Calculated properties

Compound  Space group  System  Theory  Remark  Result
reaction Al(CH3CH(CH2)CH3)* + H* → Al* + CH3CH(CH3)CH3* on Al/Cu-terminated η2-CuAl(001) (axes b < c < a)  -  -  rev-vdW-DF2  this method puts whole depositions too far uphill  reaction energy for separately adsorbed reactants and products -0.23 eV
LiF(100) surface  -  ligand transfer F* + HI → I* + HF, which hands I to a top Li atom (originally bonded to 5 F), 1.18 nm² surface cell  RPBE//r2SCAN+rVV10  r2SCAN+rVV10 missed its lab check on barriers; a higher saddle may lie on the way; no saddle was found; the ligand ends on another atom  maximum energy climb along the path through desorption, from any state to a later one 0.62 eV
the gas-phase protolysis Ru(C2H5)Cp(CO)2 + CH3SH → Ru(CH3S)Cp(CO)2 + C2H6  -  -  transition-state theory with Eckart tunneling on ωB97M-V//ωB97X-D3(BJ)  this method missed its lab check on rates  decadic logarithm of the reaction rate constant in cm³ per molecule per second at 100 °C in the high-pressure limit -40.6; decadic logarithm of the reaction rate constant in cm³ per molecule per second at 200 °C in the high-pressure limit -35.2; decadic logarithm of the reaction rate constant in cm³ per molecule per second at 300 °C in the high-pressure limit -31.6; decadic logarithm of the reaction rate constant in cm³ per molecule per second at 400 °C in the high-pressure limit -29.0
shorted metal-ferroelectric-metal structure of Pca2_1 ZrO2(001) with Ti-terminated TiN(111) as top and bottom electrodes  -  8 cation planes thick, rock-salt TiN strained to fit the film, abrupt single-domain model, polarization counted from cubic fluorite, with 1/2 H added for each outermost cation at its top interface, at the bottom electrode  TASK on r2SCAN+rVV10 geometries  the same calculation in r2SCAN+rVV10 missed its lab check; a band edge is near the Fermi level in r2SCAN+rVV10, so carriers may spill into the film; electrons in the film probably pin an interface's barrier; includes any change in the interface's bonding  switching-induced shift of the electron injection barrier (P away from minus toward the electrode) 0.91 eV
AlN (aluminum nitride)  -  vacancy–Sc defect pair (v_N–Sc_Al), charge -2, spin 1/2, about C1 symmetry, nucleus: N with 4 Al at 1.86 to 1.97 Å, 3.53 Å from the atom with the most spin  PBEsol on HSE06 geometries  -  a_iso(¹⁴N) 25.1 MHz; axial part b of the ¹⁴N hyperfine interaction (A∥ = a_iso + 2b) 2.17 MHz; net unpaired spin inside the atomic Voronoi polyhedron 0.057 electrons
reaction [Co(H2O)6]²⁺ + C6H12NO4⁻ ⇌ [Co(C6H12NO4)(H2O)2]⁺ + 4 H2O in aqueous solution  -  ligand, in any protonation state: bicinate  r2SCAN-D4/SMD//B3LYP-D4 with no outer waters  the same calculation in ωB97M-V/SMD missed its lab check; the method's mean absolute error on like measurements is 10.1 log units  binding constant expressed as log10 K at 25 °C 16.7
Ga2O3 in the amorphous state  -  Ga atom (neighbours O at 1.85, 1.87, 1.92, 2.01 and 2.04 Å; nearest metal Ga at 2.78 Å), non-defective cell, melt-quench realization 6  HSE06 ΔSCF on r2SCAN geometries  not checked against measurements; a learned potential made the glass  Ga 2p binding energy relative to the average for gallium in the defect-free film -0.30 eV
TS2 for cleavage of the Si–N bond of Si(NH2)3–NH2 (silicon nitride cluster model) by aqueous HF  -  1 further explicit water, etchant at 1 mol/L, associative path; at this point: Si-N breaks  ωB97M-V/SMD//B3LYP-D4  -  Si-N WBO (bond to leaving group) 0.13; net atomic charge of the silicon centre from intrinsic atomic orbitals 1.82 e; IAO charge on the leaving N -0.84 e
the gas-phase ligand exchange RuF5 + SiCl4 → RuClF4 + SiCl3F  -  -  transition-state theory with Eckart tunneling on PBE0-D3(BJ)//ωB97X-D3(BJ)  not checked against measurements; overstated, as the saddle lies below the reactants  decadic logarithm of the reaction rate constant in cm³ per molecule per second at 100 °C in the high-pressure limit -11.5; decadic logarithm of the reaction rate constant in cm³ per molecule per second at 200 °C in the high-pressure limit -12.2; decadic logarithm of the reaction rate constant in cm³ per molecule per second at 300 °C in the high-pressure limit -12.7; decadic logarithm of the reaction rate constant in cm³ per molecule per second at 400 °C in the high-pressure limit -13.0
cubic Y2O3  -  Ge–Ge defect pair (Ge_Y–Ge_Y), charge -2, on the Y site with 6 O at 2.25 to 2.33 Å and the Y site with 6 O at 2.28 Å, atom: Ge with 3 O at 1.86 to 2.10 Å, part of the defect  PBEsol ΔSCF on r2SCAN geometries  such values missed their lab check  Ge 2p XPS chemical shift vs. Ge on the Y site (q = +1) -2.37 eV
the reaction Ru(CH2CHCH2)2(cod)* → Ru(CH2CHCH2)(CH2CHCH)(cod)* + H* on Ru(0001) precovered with 10.1 H per nm²  -  1.59 nm² cell, cod: 1,5-cyclooctadiene  rev-vdW-DF2  this method missed its lab check on clean surfaces' barriers; the search may have missed a lower arrangement of the layer; the barrier may be too low, as DFT didn't follow the whole path; any barrier to entering the layer is left out  transition-state energy relative to the gas-phase reactant -0.96 eV
bare GaN(10-10)  -  reaction ZnEt2 → ZnEt* + Et* (dissociative adsorption), 0.99 nm² supercell  r2SCAN+rVV10  charges from the smooth valence density  Q_Bader (gas-derived atoms, adsorbed products) 0.15 e
gas-phase dissociative electron attachment e⁻ + CoCp(PF3) → CoCp⁻ + PF3  -  -  ωB97M-V//ωB97X-D3(BJ)  not checked against measurements; a structure keeps a stray imaginary mode  thermodynamic energy threshold E_thr at 0 K 1.02 eV
diffusion of the pair of substitutional Ti and a vacancy on Al sites along the Σ3 (111)[1-10] symmetric tilt grain boundary in CsCl-type RhAl  -  -  r²SCAN  not checked against measurements  energy of the defect at the boundary minus that of the same defect in bulk RhAl -1.03 eV
gaseous Ph  -  name: phenyl radical  binary-encounter-Bethe (BEB) theory on G0W0 levels//ωB97X-D3(BJ)  not checked against measurements  electron-impact ionization rate constant (Maxwellian EEDF, T_e = 2 eV) 4.6e-16 m³/s; electron-impact ionization rate constant (Maxwellian EEDF, T_e = 3 eV) 3.3e-15 m³/s; electron-impact ionization rate constant (Maxwellian EEDF, T_e = 5 eV) 2e-14 m³/s; electron-impact ionization rate constant (Maxwellian EEDF, T_e = 10 eV) 9.8e-14 m³/s
aqueous oxidation of the Si-Si bond of SiH2(NH2)-SiH3 (a cluster model of silicon-rich nitride) by peracetic acid  -  stepwise oxidation mechanism, 3 additional explicit waters, etchant concentration 1 mol/L  LC-ωPBE-D3(BJ)/SMD//B3LYP-D4  this method missed its lab check  free energy of the adduct intermediate relative to the isolated reactants at 25 °C -18.7 kJ mol⁻¹; G(TS2) − G(separated reactants), 2 Si–O bonds form, Si–Si breaks, O–O breaks, 25 °C 44.7 kJ mol⁻¹; ΔG(separated reactants → product complex) at 25 °C -551.5 kJ mol⁻¹
gaseous Ir(acac)(CO)2  -  name: (acetylacetonato)dicarbonyliridium  binary-encounter-Bethe (BEB) theory on G0W0 levels//ωB97X-D3(BJ)  not checked against measurements  electron-impact ionization rate constant (Maxwellian EEDF, T_e = 2 eV) 1e-15 m³/s; electron-impact ionization rate constant (Maxwellian EEDF, T_e = 3 eV) 6.7e-15 m³/s; electron-impact ionization rate constant (Maxwellian EEDF, T_e = 5 eV) 3.9e-14 m³/s; electron-impact ionization rate constant (Maxwellian EEDF, T_e = 10 eV) 1.9e-13 m³/s
(100) silicon with a 2×1 dimer reconstruction and every dimer atom singly Cl-terminated  -  etch step (*Si)2(*SiCl)SiCl + HCl(g) → (*Si)2SiCl2 + *SiHCl (HCl breaking the Si-Si dimer bond; doped with As; As in place of a subsurface Si, two bonds from the site), 1.18 nm² surface cell  HSE06-D3(BJ)//r2SCAN+rVV10  r2SCAN+rVV10 missed its lab check on barriers; a lower path may exist; a state is metallic, and so sensitive to the k-mesh; for very heavy doping, and the dopant's effect is uncertain by about 0.1 eV; its electronic state is in doubt  E_act (adsorbed reactants → TS) 1.94 eV; transition state energy E_TS referenced to the free reactants 1.77 eV; E_a,rev 1.81 eV; overall energy barrier (largest rise from any state to a later one) 1.94 eV
tetragonal (P42/nmc) Hf0.5Zr0.5O2 with Y on 3.12% of the cation sites and H on 1.56% of the anion sites  -  stress-free, one quasi-random Zr16Hf15YO63H cell  GGA-PBEsol  the same calculation in r2SCAN+rVV10 missed its lab check  energy relative to the polar orthorhombic Pca2_1 phase 45.4 meV per formula unit
Si diffusion into the Al-terminated θ-CuAl2(001) surface  -  1.4 Si atoms/nm², from the most stable surface site to the most stable site 2.15–5 Å below the surface  BEEF-vdW on rescaled rev-vdW-DF2 geometries  not checked against measurements; the saddle leads to a state with a displaced host atom  ZPE-uncorrected overall barrier 1.93 eV
InN (indium nitride)  -  Nb substitutional on In  HSE  -  r_min(Nb–N), charge state q = +2 1.95 Å; off-center displacement of Nb (charge state +2) 0.01 Å
a 5-atom Ir cluster on bare monoclinic ZrO2(-111)  -  lowest heaped or upright form  r2SCAN+rVV10  -  closest Ir···Ir contact within the cluster 2.45 Å; distance to the nearest surface O atom 1.99 Å; cluster charge by Bader (QTAIM) partitioning 0.01 e; net Hirshfeld spin moment of the cluster 2.8 μB; adhesion energy from a single-point free-cluster reference at the supported geometry (positive if bound) 8.16 eV
OH-terminated α-cristobalite SiO2(101) with 4.9 OH nm⁻² as single silanols  -  reaction O-WF5* + H2Se → O-WF4(SeH)* + HF (co-reactant's ligand exchange; following O-H* + WF6 → O-WF5* + HF; the grafted W is bonded to one O of the surface), 1.63 nm² supercell  transition-state theory on HSE06-D3(BJ)//r2SCAN+rVV10 with a ωB97M-V cluster correction  r2SCAN+rVV10 missed its lab check on barriers; a higher saddle may lie on the way  log_10 r for barrier crossing from the gas phase (r in s⁻¹ per unoccupied site, p = 1 Torr, T = 100 °C) -10.5; log_10 r for barrier crossing from the gas phase (r in s⁻¹ per unoccupied site, p = 1 Torr, T = 200 °C) -8.4; log_10 r for barrier crossing from the gas phase (r in s⁻¹ per unoccupied site, p = 1 Torr, T = 300 °C) -6.9; log_10 r for barrier crossing from the gas phase (r in s⁻¹ per unoccupied site, p = 1 Torr, T = 400 °C) -5.9; decadic logarithm of the unimolecular rate constant (s⁻¹) for reaction of the adsorbed complex at 100 °C -5.6; decadic logarithm of the unimolecular rate constant (s⁻¹) for reaction of the adsorbed complex at 200 °C -2.4
rearranged form of amorphous Al2O3 with OH, then modified (added HCl: 7.2 per nm²)  -  recoil ejection of HCl from the surface, kick along the outward normal to the group HCl as a whole, which has no covalent bonds to the surface and whose Cl is outermost, 1.11 nm² cell at 0 K  r2SCAN molecular dynamics  not checked against measurements; may be off, as the trajectory didn't conserve energy well; a learned potential made the glass  estimated outward kinetic energy of the ejected HCl after a recoil of 0.3336 eV 0.02 eV
a shorted capacitor of polar (Pca21) Hf0.5Zr0.5O2 (001) between W(110) electrodes  -  8 cation planes thick, ordered alloy, bcc W strained to fit the film, abrupt single-domain model, polarization counted from cubic fluorite, with Zr in place of all the outermost cations at its top interface  RPBE on r2SCAN+rVV10 geometries  not checked against measurements; such voltages were far off in lab checks, mostly with the wrong sign  built-in potential V_bi (n-type Schottky barrier at the top electrode minus that at the bottom, at D = 0) 0.05 V
surface reaction SiH3N(CH3)2(a) → N(CH3)2(a) + SiH3(a) on Si-terminated TaSi2(10-12) with Br preadsorbed at 7.9 atoms nm⁻²  -  surface cell area 1.53 nm²  rev-vdW-DF2  this method missed its lab check on clean surfaces' barriers; the layer has a lower arrangement that the search missed; the saddle has no imaginary mode on a rigid slab; the surface itself rearranges; the layer rearranges into a higher form than its reference, and a lower one may exist; may include a further rebuilding of the surface; a lower path, on which other bonds change too, may exist; it binds differently on the clean surface  ΔE_TS relative to the clean surface (gas-phase reference for both) 4.43 eV
molecular O2 at an interstitial site in a-Ga-Zn-O (Ga:Zn atomic ratio 1:2)  -  void-adjacent site where it sits as triplet O2 in charge state 0, one O not bonded to any metal, the other bonded to Zn at 2.49 Å  HSE  a learned potential made the glass; not checked against measurements, and a related check on crystals missed; one site in one model  effective U parameter (correlation energy) 0.10 eV
wurtzite AlN with Mg and Hf substituting for 25% and 25% of all cations, respectively, and occupying entire [0001] cation columns  -  monodomain state, Al24Mg12Hf12N48 cell at its equilibrium lattice parameters  DFT-LDA  not checked against measurements  stiffness matrix element C11 289 GPa; stiffness matrix element C12 154 GPa; stiffness matrix element C13 128 GPa; stiffness matrix element C33 183 GPa; stiffness matrix element C44 105 GPa
CH3NCH* → CH3N* + CH* on Al-terminated NiAl(100)  -  -  harmonic transition-state theory on RPBE//rev-vdW-DF2  -  decadic logarithm of the forward rate coefficient in s⁻¹ at 200 °C 2.4; decadic logarithm of the forward rate coefficient in s⁻¹ at 300 °C 4.4; decadic logarithm of the forward rate coefficient in s⁻¹ at 400 °C 5.9; lg(k_rev/s⁻¹) at 300 °C, site-normalised, unit coverages 2.1
Al3Sc  Pm-3m  L12 structure, under a constant hydrostatic pressure of 8 GPa, in tension along [111], other stresses relaxed, stress and strain counted from the hydrostatic state  r²SCAN  -  transverse strain ε_⊥ orthogonal to [1-10] and the load under an applied tensile strain of 15% -1.5 %; transverse strain ε_⊥ orthogonal to [1-10] and the load under an applied tensile strain of 17.5% -1.7 %; transverse strain ε_⊥ orthogonal to [1-10] and the load under an applied tensile strain of 20% -1.8 %; transverse strain ε_⊥ orthogonal to [1-10] and the load under an applied tensile strain of 22.5% -2.0 %; transverse strain ε_⊥ orthogonal to [1-10] and the load under an applied tensile strain of 25% -2.1 %; transverse strain ε_⊥ orthogonal to [1-10] and the load under an applied tensile strain of 27.5% -2.1 %
amorphous mixed oxide of indium, gallium and zinc in the atomic proportions 4:1:1  -  O atom (bonded to 2 In, 1 Ga and 1 Zn at 1.89 to 2.36 Å), non-defective cell, melt-quench realization 6  LAK on r2SCAN geometries  such values missed their lab check; a learned potential made the glass  ¹⁷O quadrupolar coupling constant C_Q 2.24 MHz
Sb-doped ZnSe (F-43m, 6.25% of Se sites substituted, 1.4×10²¹ cm⁻³)  -  periodic neutral impurities, r2SCAN lattice of the undoped host, spin-orbit coupling neglected  HSE06 on r2SCAN geometries  not checked against measurements; unreliable, as the coarse k-mesh may polarize the carriers falsely; its carriers are neither clearly free nor bound  net magnetic moment per dopant 1 μB; Sb local moment 0.35 μB; magnetic moment μ_NN on the neighbors of Sb 0.09 μB